SnGeSSe3 (P21/m, no. 11), +4.5% biaxial strain in the (100) plane by MACE-MPA-0+D3(BJ) (machine-learned potential) -> average volume per atom 23.6 A^3/atom
CsAs4N3O6 (P6/mmm) by HSE06 -> average volume per atom 18.1 A^3/atom